{"compound": "Pb₇Bi₄Se₁₃", "space_group": "C2/m, No. 12", "method": "AMSET without the carriers' screening of phonons (r2SCAN's bands fitted to HSE06's, with spin-orbit coupling)", "AMSET carrier mobility at an n-type doping level of 10¹⁹ cm⁻³ and T = 600 K [cm2/V·s]": 64}